DFT results

The etch step *CoCl + *Cl → CoCl2(g) (the Co is an adatom, and takes Cl from the terrace) on Co(0001) with 7.1 Cl per nm² on its terrace (0.84 nm² cell) was studied in r2SCAN+rVV10 (remark: not checked against measurements; the product is barely a minimum), where its reaction energy with the adsorbed products as the final state equals 0.05 eV.

Within r2SCAN+rVV10, the reaction AsH3 → AsH2* + H* (with the H going to the surface's N or O, opening one of the surface's Si-N bonds) on NH2/OH/NH-terminated amorphous Si2N2O (1.7, 3.4 and 3.4 groups/nm², respectively) (simulation cell cross-section 1.18 nm²) (remark: not checked against measurements; its edge-sharing tetrahedra may be unusually reactive; one patch of a glass that a learned potential made; the slab has a lower form) is found to have a reaction energy to the adsorbed products relative to the separated reactants (annealed surface) of -0.14 eV.

Within optB88-vdW//rev-vdW-DF2, CCHCHCCHO(ads) → CCHCHC(ads) + HCO(ads) on Ir(111) (remark: not checked against measurements) is found to have a reaction energy relative to isolated adsorbed species, without coadsorbate interactions of -0.27 eV.

the reaction C6H6* → cyclo[CCHCHCHCHCH]* + H* on Ru(10-15) was studied in optB88-vdW//rev-vdW-DF2 (remark: not checked against measurements), where its reaction energy relative to isolated adsorbed species, without coadsorbate interactions equals -0.13 eV.

the conversion of Si3H8* and I* to SiH3SiH2SiH2* and HI* on the Si-terminated (210) facet of TiSi (unit cell with b < c < a) was studied in optB88-vdW//rev-vdW-DF2 (remark: not checked against measurements; an adsorbate has partly split), where its reaction energy relative to isolated adsorbed species, without coadsorbate interactions equals 0.92 eV.

Within r2SCAN+rVV10//rev-vdW-DF2, the surface reaction Al(CH3CH(CH2)CH3)Cl2(ads) → Al(CH3CH(CH2)CH3)Cl(ads) + Cl(ads) on aluminum-terminated Al3Ta(110) (remark: this method puts whole depositions too far uphill) is found to have a reaction energy relative to isolated adsorbed species, without coadsorbate interactions of 0.53 eV.

loss of one Cl atom from adsorbed TiCl2 to the surface, forming TiCl* and Cl*, on Si-terminated TiSi2 (C54) (111) was studied in rev-vdW-DF2 (remark: this method puts whole depositions too far uphill), where its reaction energy relative to isolated adsorbed species, without coadsorbate interactions equals 0.16 eV.

CH3C(CH)NCHC* → CH3C(CH)N* + CHC* on Si-terminated CoSi2(111) was studied in r2SCAN+rVV10//rev-vdW-DF2 (remark: not checked against measurements), where its reaction energy relative to isolated adsorbed species, without coadsorbate interactions equals 0.05 eV.

MoOBr* dissociation to MoO* + Br* over the hexagonal MoSi2(10-11) surface with Si termination was studied in RPBE//rev-vdW-DF2 (remark: this method puts whole depositions too far uphill; the surface itself rearranges), where its reaction energy relative to isolated adsorbed species, without coadsorbate interactions equals 0.36 eV.

Within HSE06-D3(BJ)//r2SCAN+rVV10, the reaction O-H* + O-SiMe2(NMe2)* → (O)2SiMe2* + HNMe2 (later ligand exchange; following O-H* + SiMe2(NMe2)2 → O-SiMe2(NMe2)* + HNMe2; the grafted Si is bonded to one O of the surface) on amorphous SiO2 with a surface OH concentration of 4.1 per nm² (periodic surface cell, 1.45 nm²) (remark: not checked against measurements; one patch of a glass that a learned potential made) is found to have a reaction energy to the separated products of 0.27 eV, a ΔE(ads. products), pre-desorption reaction energy of -0.09 eV and a desorption energy of the gas-phase product of 0.36 eV.

Within r2SCAN+rVV10, the reaction Hf(NMe2)4 → C8H23HfN4* + H* (by C-H scission; Hf(NMe2)4 = tetrakis(dimethylamido)hafnium) at a full inhibitor layer of trichloro(propyl)silane (bound by Si(nPr)Cl3 → SiC3H7Cl2* + Cl*; 2.0 per nm²) on Cu(111) (clean surface) (simulation cell cross-section 1.48 nm²) (remark: not checked against measurements; the inhibitors move aside, over an unknown barrier) is found to have a final-state energy with products adsorbed, relative to reactants at infinite separation of -0.74 eV.

Within rev-vdW-DF2, the surface reaction C2H6_ads → C2H5_ads + H_ads on TiN(100), N/Ti termination (remark: not checked against measurements) is found to have a reaction energy relative to isolated adsorbed species, without coadsorbate interactions of 1.06 eV.

Within r2SCAN+rVV10, the reaction HfI4 → HfI3* + I* at a full inhibitor layer of butanethiol (bound by BuSH → C4H9* + S* + ½ H2; 2.7 per nm²), less one molecule per cell, on W(110) (clean surface) (simulation cell cross-section 1.48 nm²) (remark: not checked against measurements; the inhibitors move aside, over an unknown barrier) is found to have a final-state energy with products adsorbed, relative to reactants at infinite separation of -3.53 eV.

C2H4* → CH2CH* + H* on Ni(111) was studied in optB88-vdW//rev-vdW-DF2 (remark: not checked against measurements), where its reaction energy relative to isolated adsorbed species, without coadsorbate interactions equals 0.08 eV.

Within RPBE//rev-vdW-DF2, MoO2(CH3)I(ads) → MoO2I(ads) + CH3(ads) on Mo(110) (remark: this method puts whole depositions too far uphill; a bond is so stretched that an adsorbate may be little more than its pieces) is found to have a reaction energy relative to isolated adsorbed species, without coadsorbate interactions of -0.59 eV.

Ta(NH2)Cl2(ads) → TaCl2(ads) + NH2(ads) on ε-TaN(10-11) (N termination) was studied in RPBE//rev-vdW-DF2 (remark: this method puts whole depositions too far uphill), where its reaction energy relative to isolated adsorbed species, without coadsorbate interactions equals -0.33 eV.